crystal  system  functional  remark  permeation barrier (highest point on the lowest-barrier path through the glass, relative to the free gas) [eV]  energy barrier for diffusion along the easiest path through the glass (highest point minus lowest-energy site) [eV]
densified glassy SiO2  one CO2 molecule, one amorphous cell, at its Si8O8 ring bottleneck, nearest atom 2.11 Å from the center in the gas-free matrix, minimum penetrant–matrix distance C–O 2.43 Å  PBE0-D3(BJ) on r²SCAN+rVV10 geometries  not checked against measurements; the glass is a bond-switching model; a lower path may be missing  2.48  2.56